First-principles data

crystal	case	functional	remark	result
Al(C2H5)3F_ads → Al(C2H5)3_ads + F_ads on aluminum-terminated RuAl(100)	-	RPBE//rev-vdW-DF2	this method puts whole depositions too far uphill	reaction energy (each species adsorbed separately) 0.29 eV
Mo(110) (clean surface)	bis(acetylacetonato)dioxomolybdenum adsorbed on a full inhibitor layer of (dimethylamino)trimethylsilane (bound by SiMe3(NMe2) → SiC5H14N* + ½ H2; 2.0 per nm²), less one molecule per cell,, 1.54 nm² cell, gas at 10 Pa	transition-state theory on optB88-vdW//r²SCAN+rVV10	not checked against measurements; its electronic state is in doubt; with estimated vibrations	log10 of the equilibrium fractional coverage by the intact molecule, ignoring reactions (250 °C) 0.0